crystal; symmetry; case; method; cell volume per atom [Å³/atom]
Mg2Cd3Se2Te3; Imm2; at 8 GPa; PBEsol; 27.1